crystal & space group & system & measured & theory & remark & result \\
\hline
Co2RhTa & P4/mmm & +0.75% biaxial strain parallel to (100) & - & PBEsol & - & c lattice constant 3.672 Å; ρ 13.24 g/cm³; average nearest-neighbor distance ⟨d_NN⟩ 2.598 Å; shortest Ta–X distance (X in the first shell) 2.598 Å; distance from tantalum to the furthest atom in its first coordination sphere 2.619 Å; out-of-plane strain ε_⊥ for the (100) orientation -0.715 % \\
hafnium(III) nitride & P6_3/mmc & - & HfN (Fm-3m): density 14 g/cm³ (theoretical density) & PBEsol & - & cell length a 3.120 Å; c lattice constant 5.379 Å; ρ 14.10 g/cm³; average nearest-neighbor distance ⟨d_NN⟩ 2.248 Å; shortest Hf–X distance (X in the first shell) 2.248 Å; distance from hafnium to the furthest atom in its first coordination sphere 2.248 Å \\
TlGaSSe & P-6m2 & - & - & PBE+D3(BJ) & - & mean atomic volume 26.0 Å³ per atom \\
rock salt lanthanum monophosphide & - & applied [110]–[001] shear of +2.4% & - & PET-OMAD-S (machine-learned potential) & - & strain energy 0.404 meV per atom; shear stress 0.192 GPa \\
Al2BN6Y3 & P3m1 & - & - & rSCAN & - & hole conductivity effective mass (directional harmonic mean) 2.090 m_e \\
ReS2TaTe2 & Imm2 & +1.5% biaxial strain parallel to (010) & - & SevenNet-0 (machine-learned potential) & doubtful: it relaxed to a cell whose proportions differ from the given one's by over 8% & strain energy 1.487 meV per atom; average in-plane normal stress (+ tensile, − compressive) 0.673 GPa \\
HfO6Si2 & C2 & -0.8% biaxial strain parallel to (001) & - & PET-OMAD-S (machine-learned potential) & - & strain energy 0.311 meV per atom; average in-plane normal stress (+ tensile, − compressive) -0.420 GPa \\
CN3Nb4 & P-3m1 & - & - & LDA & - & average DOS within approximately ±0.2 eV of the Fermi level 0.301 states/eV per atom \\
NbW & Cmmm & under 3 GPa & - & PBE & - & mean atomic volume 16.7 Å³ per atom \\
Co2Fe2Pd & I4mm & - & - & rSCAN & doubtful: it includes the strain energy of another functional's geometry & formation enthalpy -0.08 eV atom⁻¹ \\
Sr2MgWO6 & I4/m & -0.8% uniaxial strain along [001] & - & PET-OMat-S (machine-learned potential) & - & strain energy 0.475 meV per atom; applied uniaxial stress (σ > 0 for tension) -1.469 GPa \\
GaInO3 & Cm & uniaxial strain ε = +2% along [010] & - & revPBE & doubtful: it includes the strain energy of another functional's geometry & strain energy -3.724 meV per atom \\
elemental silicon & - & under 3 GPa & Si (cubic, Fd-3m) at ambient pressure: density 2.33 g/cm³ (298 K); Si (face-centred cubic, Fd-3m) at ambient pressure: a = 5.431 Å & PBE & - & cell length a 5.412 Å; ρ 2.354 g/cm³; average nearest-neighbor distance ⟨d_NN⟩ 2.343 Å \\
AuCoCu2Sn4 & P3m1 & uniaxial strain ε = -3% along [11-20] & - & PBEsol & - & mean atomic volume 18.6 Å³ per atom \\
HfN3Nb2 & I4/mmm & - & - & MACE-MPA-0 (machine-learned potential) & - & formation enthalpy -1.29 eV atom⁻¹ \\
FeMn3Si4 & R3 & applied [1-100]–[11-20] shear of +4.5% & - & PET-OMat-S (machine-learned potential) & - & strain energy 9.410 meV per atom; shear stress 5.922 GPa \\